Computed values

formula & system & method & remark & result \\
\hline
CH2 adsorbed on fluorinated monoclinic HfO2(-111), with 18.3 F per nm² & coverage 0.76 per nm², intact & RPBE-D3//r2SCAN+rVV10 & not checked against measurements; the surface is metastable, as it has a lower form; a bond of the surface opens & adsorption energy, negative when adsorption is favourable -1.84 eV \\
amorphous InGaZnO$_4$ with a low mass density of 5.24 g cm⁻³ & O atom (bonded to 1 In and 2 Zn; 2.97 Å from the defect) at an O vacancy holding one H (charge -1; as H on metal; the missing O was bonded to 2 Ga and 1 Zn; nearest metals Ga at 1.8 Å, Zn at 2.0 Å, Ga at 2.8 Å, Zn at 3.1 Å and Zn at 3.6 Å) & r2SCAN meta-GGA & such values missed their lab check; a learned potential made the glass; it may ionize in a larger cell; metals trap two of the electrons, and in HSE06 such forms are almost never as stable as charge +1 & C_Q (e²qQ/h) of ¹⁷O 2.97 MHz; asymmetry parameter η of the electric field gradient tensor 0.38 \\
anation of aqueous [SnF$_2$(H$_2$O)] by F⁻ to give [SnF$_3$]⁻ and H$_2$O & - & ωB97M-V/SMD//B3LYP-D4 with 12 explicit outer waters & this method missed its lab check; the method's mean absolute error on like measurements is 1.8 log units & log10 of the stability constant at 25 °C 1.9; standard-state reaction Gibbs free energy (25 °C) -10.6 kJ/mol \\
clean (110)-oriented RuAl surface & Cl atom (bonded to W; one of 3 alike) of intact adsorbed WCl6, coverage 1.00 per nm² & r2SCAN on r2SCAN+rVV10 geometries & at best metastable, as a reacted form is lower; a charge-transfer final state, so the main line may lie higher & Q$_{Bader}$ of Cl (final state, incl. core-hole charge) 0.03 e; Bader electrons gained by the adsorbate upon core-hole creation (overestimates the charge transfer) 0.90 \\
reaction MoF$_6$(g) → MoF$_5$(g) + F(g) & - & r2SCAN-D4//ωB97X-D3(BJ) & not checked against measurements & bond cleavage energy at 0 K 4.17 eV \\
V_O with added H near the a-SiO$_2$/a-InGaZnO$_4$ interface (model 2) & 0.4 Å into the amorphous SiO2 from interface 1 & TASK & one site in one model; the passivant doesn't stay bonded at the defect; includes a wider rearrangement of the stack; an unsure charge correction; its depth differs with its charge; the same calculation in HSE06 missed its lab check & thermodynamic charge-state transition energy (+3/+1) measured from the valence band top of amorphous InGaZnO$_4$ 1.07 eV \\
complex formation in water (C$_2$H$_4$O$_2$ + [MoO$_4$]²⁻ → [MoO$_3$(C$_2$H$_3$O$_2$)(OH)]²⁻) & ligand, in any protonation state: acetate & LC-ωPBE-D3(BJ)/SMD//B3LYP-D4 with no outer waters & not checked against measurements, and ωB97M-V/SMD's mean absolute error on binding constants is 8.1 log units & logarithm of the equilibrium constant (log_10 K) at 25 °C -2.8 \\
normal-density amorphous SiO$_2$ generated by bond switching & one CO2 molecule, at one cell's lowest site, centred 2.85 Å from the nearest atom of the undisturbed glass, closest contact C to O 2.87 Å, at rest & r2SCAN+rVV10 & the glass is a bond-switching model & guest harm. vib. freq. (7th highest, glass fixed) 60 cm-1; guest harm. vib. freq. (8th highest, glass fixed) 50 cm-1 \\